Q: What does r²SCAN+rVV10 give for a bilayer of PtSSe (S-Pt-Se from the bottom) on SnS2 in AbC CaB stacking (sites lettered from the bottom, anions in capitals, strained to a common lattice) (remark: not checked against measurements)?
A: The energy difference ΔE from the AbC AbC configuration is 88.86 meV per unit cell, the interlayer distance between facing atomic planes is 3.719 Å and the electrostatic potential of the top vacuum region relative to the bottom one is 670.9 mV.

Task: estimate the optB86b-vdW result for a bilayer of HfSSe (S-Hf-Se from the bottom) on HfSe$_2$ in AbC CaB stacking (stacking notation starts at the bottom, capitals mark anions, common in-plane lattice imposed on the layers) (remark: not checked against measurements; sensitive to the choice of valence shells).
Answer: energy difference ΔE from the AbC AbC configuration 79.79 meV per unit cell and interlayer distance between facing atomic planes 3.565 Å

Q: What does r²SCAN+rVV10 give for a parallel bilayer of CdI2 with its upper layer shifted 5/12 of the cell's long diagonal from AbC CaB stacking (sites lettered from the bottom, anions in capitals, AbC AbC is at 1/3) (remark: not checked against measurements)?
A: The energy difference ΔE from the AbC AbC configuration is 8.93 meV per unit cell and the interlayer distance between facing atomic planes is 3.573 Å.

Task: estimate the rev-vdW-DF2 result for the AbC CaB stacking of parallel MgCl$_2$ on HfS$_2$ (stacking notation starts at the bottom, capitals mark anions, common in-plane lattice imposed on the layers) (remark: not checked against measurements).
Answer: energy difference ΔE from the AbC AbC configuration 55.05 meV per unit cell, interlayer distance between facing atomic planes 3.588 Å and electrostatic potential of the top vacuum region relative to the bottom one 103.5 mV